[DD-PBE0 on HSE06 geometries] beta-Ga2O3 (C2/m), Li on Ga's site next to S on O's site, charge +1, spin 1/2, on the Ga site with 4 O at a mean 1.84 Å and the O site with 3 Ga at a mean 1.91 Å, about C1 symmetry, nucleus: O with 3 Ga at 1.84 to 1.90 Å, 3.22 Å from the atom with the most spin (remark: this charge is never the stable one): ¹⁷O Fermi contact term = -9.23 MHz, anisotropic ¹⁷O hyperfine coupling constant b (A∥ = a + 2b) = -3.39 MHz, nuclear quadrupole coupling constant of ¹⁷O = 7.24 MHz, integrated spin magnetization in the atom's Voronoi volume = 0.022 electrons
[r2SCAN on HSE06 geometries] corundum (aluminum oxide), rhodium substitutional on aluminum, charge -2, spin 1, about C3 symmetry, nucleus: O with 4 Al at 1.84 to 2.00 Å, 4.83 Å from the atom with the most spin, mean of 3 alike (remark: in a test radical the isotropic part was over 25% off the all-electron value): ¹⁷O Fermi contact term = -1.66 MHz, anisotropic ¹⁷O hyperfine coupling constant b (A∥ = a + 2b) = -0.33 MHz
[PBEsol on HSE06 geometries] monoclinic hafnia, copper in an interstitial position next to a barium substitutional on hafnium, charge 0, spin 1/2, about C1 symmetry, nucleus: O with 1 Cu at 1.91 Å, 2 Hf at 2.11 to 2.13 Å and 1 Ba at 2.55 Å, 1.91 Å from the atom with the most spin: ¹⁷O Fermi contact term = -22.4 MHz, anisotropic ¹⁷O hyperfine coupling constant b (A∥ = a + 2b) = -18.7 MHz, nuclear quadrupole coupling constant of ¹⁷O = 4.82 MHz, integrated spin magnetization in the atom's Voronoi volume = 0.114 electrons
[PBEsol on HSE06 geometries] alpha-quartz germania (P3121, no. 152), hafnium substitutional on germanium next to a hafnium substitutional on germanium, charge +1, spin 1/2, about C1 symmetry, nucleus: O with 1 Ge at 1.74 Å and 1 Hf at 1.94 Å, 2.54 Å from the atom with the most spin (remark: a lower, rearranged state exists): ¹⁷O Fermi contact term = -15.1 MHz, anisotropic ¹⁷O hyperfine coupling constant b (A∥ = a + 2b) = -25.6 MHz, nuclear quadrupole coupling constant of ¹⁷O = -4.14 MHz, integrated spin magnetization in the atom's Voronoi volume = 0.162 electrons
[PBEsol on HSE06 geometries] m-zirconium dioxide, tantalum substitutional on zirconium next to a scandium substitutional on zirconium, charge +1, spin 1/2, about C1 symmetry, nucleus: O with 3 Zr at 2.06 to 2.16 Å, 2.75 Å from the atom with the most spin: ¹⁷O Fermi contact term = -4.41 MHz, anisotropic ¹⁷O hyperfine coupling constant b (A∥ = a + 2b) = -9.44 MHz, nuclear quadrupole coupling constant of ¹⁷O = 0.86 MHz, integrated spin magnetization in the atom's Voronoi volume = 0.060 electrons
[DD-PBE0 on HSE06 geometries] tetragonal zirconium silicate (ZrSiO4) (I41/amd, no. 141), fluorine substitutional on oxygen next to an aluminum substitutional on silicon, charge -1, spin 1/2, about Cs symmetry, nucleus: O with 1 Si at 1.62 Å and 2 Zr at 2.14 to 2.27 Å, 2.27 Å from the atom with the most spin: ¹⁷O Fermi contact term = 1.49 MHz, anisotropic ¹⁷O hyperfine coupling constant b (A∥ = a + 2b) = -0.67 MHz, nuclear quadrupole coupling constant of ¹⁷O = -3.21 MHz, integrated spin magnetization in the atom's Voronoi volume = 0.010 electrons
[r2SCAN on HSE06 geometries] rutile SnO2 (P42/mnm), Ru on Sn's site, charge +1, spin 3/2, about D2h symmetry, nucleus: O with 3 Sn at 2.06 to 2.07 Å, 4.25 Å from the atom with the most spin, mean of 8 alike (remark: in a test radical the isotropic part was over 25% off the all-electron value): ¹⁷O Fermi contact term = -0.49 MHz, anisotropic ¹⁷O hyperfine coupling constant b (A∥ = a + 2b) = -0.34 MHz
[PBEsol on HSE06 geometries] monoclinic IGZO (InGaZnO4) (P2/m, no. 10), fluorine in an interstitial position next to a lithium substitutional on zinc, Ga and Zn ordered in rows, charge +1, spin 3/2, about C1 symmetry, nucleus: O with 1 Ga at 1.89 Å and 2 Zn at 2.00 to 2.02 Å, 5.77 Å from the atom with the most spin: ¹⁷O Fermi contact term = -11.1 MHz, anisotropic ¹⁷O hyperfine coupling constant b (A∥ = a + 2b) = -21.8 MHz, nuclear quadrupole coupling constant of ¹⁷O = -5.15 MHz, integrated spin magnetization in the atom's Voronoi volume = 0.410 electrons